Computed values

1. tetragonal NbK2I4F2 (I4/mmm), bands: r2scan: constrained RPA (on r2SCAN's bands without spin) on-site Coulomb repulsion U in the frontier d bands from constrained RPA 3.3 eV, U/W (cRPA, frontier d bands) 7.20, ratio (cost of electron transfer between two ions)/(orbital broadening by hopping) 7.32
2. cubic W3P (Pm-3n), non-spin-polarized: DFT (r2SCAN) density ρ 16.50 g/cm3, crystal binding energy relative to isolated atoms 6.58 eV/atom, DOS(E_F) 0.58 per eV per atom